Simulation summary

According to SCAN, Co4Ga2NbTa (space group No. 123) has a calculated band gap of 0.00 eV.

According to HSE06, the CoCu2Ni3(11-20) surface (space group No. 156) (6.2 Å slab) has a density of states N(E) averaged over approximately EF ± 0.2 eV of 0.229 states/eV per atom, a spin polarization near the Fermi level of 7.13 % and a highest spin moment of any atom of 2.238 μB.

According to optB86b-vdW, HfNi6Ta (space group No. 187) has a density of states N(E) averaged over approximately EF ± 0.4 eV of 0.467 states/eV per atom.

At the PBEsol+DMFT level, Pt substituting for Rh (site 1 of 2) in Ti2CrRh2CoAl2 (space group P-4m2) (1 in 8) shows a largest persistent d-electron local moment in the paramagnet of 2.040 μB and a maximum instantaneous local moment of a d shell of 2.700 μB.

At the PBEsol level, Mg4Zn3 (space group No. 176) shows a lowest optical-branch frequency at the BZ center (negative for an imaginary mode) of 52.82 cm-1.

At the PBEsol level, P substituting for Se (P_Se) (4-fold site) in beta-cupric selenide (1 in every 18 substituted) shows an a-axis lattice constant of 3.846 Å, a lattice parameter b of 7.004 Å, a unit cell dimension c of 16.84 Å, an average of the 4 shortest interatomic distances from the doping site of 2.256 Å and a volumetric strain based on volume per atom of -0.694 %.

According to HSE06, Mn substituting for Li (Mn_Li) (site 2 of 2) in Cs2GaLi3O4 (space group No. 72) (1 in every 12 substituted) (remark: doubtful) has a calculated widest gap in the density of states around EF of 2.433 eV.

According to r2SCAN, a neutral Ru-on-Ge antisite (Ru_Ge) in CGeRu2Y (space group No. 63) (30-atom supercell, elemental reference states) has a formation energy E_f of 1.33 eV.